G0W0+BSE predicts that CsAlS$_{2}$ (C2/c, #15) has a refractive index at 589 nm including excitonic effects of 1.909.

PET-OMat-S (machine-learned potential) predicts that La$_{9}$Co$_{2}$Sn$_{3}$ (P$\bar{3}$m1, #164) has a K$_{0}$ of 39 GPa.

GGA-PBEsol gives Mn$_{4}$Ni$_{5}$ (I4/mmm, #139) (remark: not the ground state) a lowest optical-branch frequency at the BZ center (negative for an imaginary mode) of 162.9 cm-1.

HSE predicts that Ca2MoO5 (I4mm) has a calculated lowest direct bandgap of 4.931 eV.